Within DD-PBE0 on HSE06 geometries, a substitutional Mg dopant adjacent to a monovacancy in cubic C (Fd-3m, No. 227) (spin-1/2 center with charge -3 and approximate inversion symmetry (Ci)) is found to have a total net spin on carbon atoms of 0.97 electrons and a total net spin on magnesium atoms of 0.03 electrons.
Substitutional Mg on the Si site adjacent to interstitial C in 4H-SiC (polytype 4H, quasicubic (k) Si lattice site, defect charge +1, total spin 1/2, point group ≈ Cs) was studied in r2SCAN on HSE06 geometries, where its total net spin on carbon atoms equals 0.80 electrons, its total net spin on magnesium atoms equals 0.02 electrons and its total net spin on silicon atoms equals 0.18 electrons.
Substitutional C on the O site adjacent to substitutional Sr on the Hf site in m-HfO2 (S = 1/2 center of charge -1 and roughly C1 symmetry, on the O site coordinated by 3 Hf at 2.08 Å on average) was studied in r2SCAN on HSE06 geometries, where its total net spin on carbon atoms equals 0.71 electrons, its total net spin on hafnium atoms equals 0.07 electrons, its total net spin on oxygen atoms equals 0.22 electrons and its total net spin on strontium atoms equals 0.00 electrons.